We ran AM05 on TaLa2NaSO5 (Pc) (remark: doubtful: it includes the strain energy of another functional's geometry) and found that its energy of mixing from NaLa2TaO6 and NaLa2TaS6 in the P21/c structure is 27.07 meV/atom.